First-principles data

Compound, Space group, System, measured, Functional, Remark, Result
SnZrO₄, "P2₁2₁2₁, orthorhombic", -, -, MACE-MPA-0 (machine-learned potential), -, mean atomic volume 11.6 Å³ per atom
Mg3P2, P-3m1, -, Mg3P2 (Ia-3): band gap 1.6 eV (approximate value), revM06, -, theoretical Eg^dir 3.902 eV
Mg2YBiO6, R3, -, -, PET-OMat-S (machine-learned potential), without LO-TO splitting, ω_max(Γ) 589 cm-1
cubic sodium tungstate, -, -, formation enthalpy -369 kcal/mol (298 K), PBEsol, -, ΔEf -2.17 eV atom⁻¹
MnPbF₆, "R3̄, rhombohedral", using the PbReF₆ cell parameters, -, PBEsol, -, mean nearest-neighbour (NN) spacing 1.894 Å; Mn-site bond length averaged over the 6 nearest neighbours 1.816 Å
MgGa2Se4, P-42m, -, -, r²SCAN, -, ΔEf -0.92 eV atom⁻¹
MgZn5Se6, Cm, -, -, r²SCAN, -, ΔEf -0.94 eV atom⁻¹
Ge₂SO₃, "P2₁, monoclinic", -, -, r²SCAN, -, mh* (harmonic average over directions) 3.199 m0; ω_max(Γ) of the simulation cell 918.8 cm-1; excess enthalpy over a mechanical mixture of P41212 GeO₂ and P41212 GeS₂ 34.35 meV/atom
spinel Ti₂MgO₄, -, "biaxial ε∥ = +2%, (110) plane", -, PBEsol, -, "near-Fermi-level density of states (DOS, window half-width ≈ 0.4 eV) 0.597 states/eV per atom; E(ε) − E(0) 6.939 meV/atom; ⟨σ∥⟩ (tension positive) 5.185 GPa"
AlCoMnTa, "F4̄3m, cubic", pressure: 4.5 GPa, -, mTASK, -, theoretical band gap Eg 0.58 eV
ordered Sr₀.₂₅Ca₀.₇₅S, "P4/mmm, tetragonal", uniaxial strain ε = +0.75% along [110], -, r²SCAN, -, lattice parameter a 4.114 Å; c lattice constant 11.55 Å; density ρ 2.855 g/cm3; mean nearest-neighbour (NN) spacing 2.842 Å; distance from calcium to the closest atom in its first coordination shell 2.812 Å; longest Ca–X distance (X = first-shell neighbor) 2.940 Å
TaHf₃C₄, "Pmmm, orthorhombic", -, -, r²SCAN, -, bulk modulus B 276 GPa
InNa₃I₃Cl₃, "P1, triclinic", -, -, LDA, doubtful: it includes the strain energy of another functional's geometry, excess enthalpy over a mechanical mixture of R3̄ Na₃InCl₆ and R3̄ Na₃InI₆ 12.40 meV/atom
Mg3HgTe4, P-43m, -, -, LDA, doubtful, direction-averaged optical dielectric constant 7.421; isotropically averaged refractive index n(λ → ∞) 2.724
InCo₂Mg, "Fm3̄m, cubic", -, -, r²SCAN, -, lowest optical phonon frequency at Γ (imaginary shown as negative) 191.3 cm-1
H₂InI₅, "P1, triclinic", -, -, r2SCAN+D3(BJ), doubtful, electron effective mass m* 4.22 m0
ordered Mg₀.₆₂₅Cd₀.₁₂₅Zn₀.₂₅O, "P4/mmm, tetragonal", -, -, DD-r2SCANH, -, theoretical Eg^dir 5.385 eV
NaLi2Ta3O6, Cm, -, -, HSE06, doubtful, electron effective mass m* 1.16 m0
InZn₂AgSe₄, "I4̄2m, tetragonal", -, -, r²SCAN, -, lowest optical phonon frequency at Γ (imaginary shown as negative) 45.04 cm-1
LiAu₃, "Fmmm, orthorhombic", -, -, WC, -, theoretical band gap Eg 0.00 eV
tantalum pentoxide, "Cmmm, orthorhombic", shear strain of +1.2% between the [100] and [010] directions, unstrained Ta2O5 (phase not stated): band gap 4.0 eV (approximate), LDA, -, theoretical band gap Eg 2.09 eV
TaWSi2C4, P3m1, -, -, AM05, -, mean atomic volume 11.7 Å³ per atom
Lu₆SeS₁₂, "R3̄, rhombohedral", -, -, PBEsol, -, mean atomic volume 21.5 Å³ per atom
C₂HgN₂Se₂, "P2₁/c, monoclinic", -, -, MN12-SX, -, theoretical Eg^dir 3.337 eV